Computed values

We ran SevenNet-0 (machine-learned potential) on a neutral O vacancy defect in IrO3 (space group R-3c, no. 167) (in the oxygen-rich limit, using a cell of 32 atoms) and found that its formation energy is 0.57 eV.
We ran r2SCAN+rVV10 on a neutral S vacancy defect in Zn4SSe3 (space group Cm, no. 8) (32-atom cell, chemical potentials of the pure elements) and found that its formation energy is 4.15 eV.